DFT results

lithium fluoride [Fm-3m, #225] (pure shear stress on the (110) plane in the [1-10] direction) was studied in r2SCAN meta-GGA (remark: past the first instability in r2SCAN), where its true stress in shear at 14% strain equals 5.65 GPa, its true stress in shear at 17.5% strain equals 6.51 GPa, its true stress in shear at 21% strain equals 6.89 GPa, its true stress in shear at 24.5% strain equals 7.11 GPa, its true stress in shear at 28% strain equals 7.17 GPa and its true stress in shear at 31.5% strain equals 6.91 GPa.
Al_Zn–Na_Zn in zinc-blende ZnS [F-43m, #216] (charge 0, Cs symmetry, local vibrational mode: the 2nd highest of 5 found about its light atoms, mainly a stretch of S-Al) was studied in HSE06 at r2SCAN's lattice (remark: the defect has a further local mode, which wasn't calculated), where its harmonic mode frequency ω (64-site supercell, Brillouin zone sampled at one point) equals 441 1/cm.